Calculated properties

Within PET-OMat-S (machine-learned potential), Sr2Ca2MgAg (P-1) (remark: doubtful: the cell and its end members may not have kept one structure) is found to have an energy of mixing from SrCaAg and SrCaMg in the C2/m structure of 3.286 meV/atom.